| Crystal | Space group | Case | Functional | Result |
|---|---|---|---|---|
| HfSnPt2S8 | P2/m | - | GW (G0W0 from PBEsol) | computed band gap E_g 1.7 eV |
| CaCu2Zn3O6 | P31m | - | r2SCAN | elastic modulus C13 108.7 GPa; elastic modulus C33 199.9 GPa; elastic modulus C44 7.16 GPa; maximum atom-resolved spin moment 0.630 Bohr magnetons; ν_VRH 0.444; longitudinal sound speed in the polycrystalline material 5.472 km/s |
| CaAuGa | Pnma | - | SevenNet-l3i5 (machine-learned potential) | E_f -0.7 eV per atom |
| rhombohedral GeTe | - | strained +1.5% in shear between [1-100] and [11-20] | HSE06 | mean NN distance 2.806 Å; min. Ge–1NN distance 2.806 Å; longest Ge bond length in the first coordination shell 3.268 Å |
| ZrTaSnS6 | Cm | (001) biaxial strain, ε = -1% | TM | average DOS within approximately ±0.2 eV of the Fermi level 0.246 states/eV per atom |
| WCo4NiSi9 | R3m | -3.6% [1-100] uniaxial strain | MACE-MPA-0 (machine-learned potential) | volume per atom 13 Å³/atom |
| C4H12Si | Pnma | at 2 GPa | DD-PBE0 | computed band gap E_g 9.6 eV |
| TaW4CrN6 | P-6m2 | - | PBEsol | E_f -0.5 eV per atom |